DFT results

| Formula | Space group | Case | Theory | E_vac − EF [eV] | lab value |
|---|---|---|---|---|---|
| Nb4Mn6NiBe(01-13) surface | No. 164 | no spin | DFT-PBEsol | 4.38 | - |
| TmFePt6(113) surface | No. 123 | - | DFT-r2SCAN | 4.78 | - |
| Tc2SBr2Cl4 | C2/m | (203) surface | r²SCAN+rVV10 | 6.46 | - |
| MnRhB | Pnma | (111) surface | DFT-r2SCAN | 4.54 | - |
| L10 NiPd(201) surface | No. 123 | - | DFT-PBEsol | 4.93 | - |
| NbFeBe4(100) surface | No. 216 | - | DFT-r2SCAN | 3.72 | - |
| FeCo3(112) surface | No. 71 | - | DFT-r2SCAN | 4.56 | - |
| Mn6AlGe(112) surface | No. 123 | - | DFT-r2SCAN | 4.52 | - |
| Mn3NiSi(201) surface | No. 198 | - | DFT-r2SCAN | 4.37 | - |
| MnFe2B(011) surface | No. 62 | - | DFT-PBEsol | 4.23 | - |
| Ti2O3(150) surface | No. 71 | - | DFT-r2SCAN | 2.83 | Ti2O3 (R-3c): work function 3.9 eV (single crystal, (10-12) face, UHV cleaved) |
| Zr4MnSi(100) surface | No. 124 | - | DFT-r2SCAN | 4.03 | - |